Calculated properties

Compound & Symmetry & Functional & ΔE$_{f}$ [eV/atom] \\
\hline
Cs4 F4 Hg1 Te1 & P3m1 & rev-vdW-DF2 & -2.2 \\
B2 Be1 Te4 & I$\bar{4}$ & r²SCAN+rVV10 & 0.1 \\